Computed values

HSE06 predicts that F on C's site next to Mg on Si's site in 4H-SiC [P63mc] (4H polytype, charge 0, spin 1/2, on the hexagonal site of C and the quasi-cubic site of Si, about C1 symmetry, nucleus: Si with 4 C at 1.87 to 1.89 Å, 2.92 Å from the atom with the most spin) (remark: this charge is never the stable one; the isotropic part lacks core polarization) has a ²⁹Si isotropic hf coupling (Axx + Ayy + Azz)/3 of -29.3 MHz and an anisotropic HF interaction constant b for ²⁹Si (defined by A∥ = a + 2b) of -2.51 MHz.
HSE06 gives a pair made of the fluorine interstitial and zirconium replacing silicon (F_{i}–Zr_{Si}) in quartz (silicon(IV) oxide) [P3221] (charge 0, spin 1/2, about C1 symmetry, nucleus: Si with 4 O at 1.60 to 1.62 Å, 4.58 Å from the atom with the most spin) (remark: the isotropic part lacks core polarization) a ²⁹Si isotropic hf coupling (Axx + Ayy + Azz)/3 of 0.81 MHz and an anisotropic HF interaction constant b for ²⁹Si (defined by A∥ = a + 2b) of -0.26 MHz.
PBEsol on HSE06 geometries gives the manganese interstitial (Mn_{i}) in zinc blende SiGe (an ordered alloy, charge 0, spin 3/2, about C3v symmetry, nucleus: Si with 4 Ge at 2.40 Å, 4.59 Å from the atom with the most spin, mean of 6 alike) (remark: the ground state is unsure; the isotropic part lacks core polarization) a ²⁹Si isotropic hf coupling (Axx + Ayy + Azz)/3 of 0.29 MHz and an anisotropic HF interaction constant b for ²⁹Si (defined by A∥ = a + 2b) of -0.30 MHz.